Computed values

Q: What does hybrid DFT (HSE06) give for interstitial Co (Co_i) diffusion in diamond (C) (path: the lowest for long-range travel, charge 0) (remark: a rival form or path lies close; the same calculation in r2SCAN missed its lab check)?
A: The migration volume (positive if pressure raises the barrier) is -0.7 Å³, the slope of the migration barrier with tensile biaxial strain in the (001) plane (minimum over orientations) is 7 meV/%, the slope of the migration barrier with tensile biaxial strain in the (001) plane (maximum over orientations) is 63 meV/%, the slope of the migration barrier with tensile strain under uniaxial stress along [110] (minimum over orientations) is -239 meV/% and the slope of the migration barrier with tensile strain under uniaxial stress along [110] (maximum over orientations) is 246 meV/%.

Q: What does DFT-PBEsol give for the band of the Hf-O stretch of O bonded to Hf and Si (mixed with the O-Si stretch of SiH3 bonded to O; one mode per cell) at the reacting site after the step Hf-O-H* + SiH3(NiPr2) → Hf-O-SiH3* + HNiPr2 (earlier: HfCl4 binds at O-H and loses Cl as HCl, then H2O replaces the grafted group's Cl with OH, releasing HCl (three times)) on hydroxylated α-cristobalite SiO2(101) (single silanols, 4.9 OH/nm²) (cell area 1.6 nm²) (remark: not checked against measurements; the product may have lower forms; less sure, as it couples to atoms that were held)?
A: The infrared intensity (per cell, field normal to the surface) is 60 km/mol.

Task: estimate the LAK on r²SCAN geometries result for an In atom (bonded to 4 O; 3.91 Å from the defect) at interstitial H (charge -1; as H on metal; nearest metals In at 1.8 Å, In at 2.2 Å, Ga at 2.9 Å, In at 3.0 Å and Zn at 3.7 Å) in amorphous indium gallium zinc oxide with an atomic ratio of In:Ga:Zn = 3:1:1 (remark: such values missed their lab check, which had only other elements; a learned potential made the glass; usually not the lowest form at this charge; includes a lasting rearrangement of the glass).
Answer: quadrupole coupling C_Q of ¹¹⁵In 206 MHz

Task: estimate the rev-vdW-DF2//r²SCAN+rVV10 result for the reaction HfI3* + Cl* + HI(g) → HfI4* + HCl(g) at a top Hf atom (originally bonded to 4 O and 3 Cl) on chlorinated (-111)-oriented slab of monoclinic HfO2 with 9.2 × 10¹⁴ chlorine atoms per cm² (1.31 nm² surface cell) (remark: not checked against measurements; includes the strain of a crowded layer; may include a rearrangement of the surface).
Answer: reaction energy of the ligand's uptake 0.13 eV